{"formula": "CO2", "sg": "P42/mnm", "case": "started as P41212", "xc": "HSE06+D3", "energy relative to the Pa-3 phase [meV per atom]": 6.61}
{"formula": "fluorite-type silicon(IV) oxide", "xc": "r2SCAN-L", "energy relative to the Pa-3 phase [meV per atom]": 766.9}
{"formula": "hcp Ga", "sg": "P63/mmc", "xc": "MACE-MPA-0 (machine-learned potential)", "energy relative to the Pa-3 phase [meV per atom]": -11.46}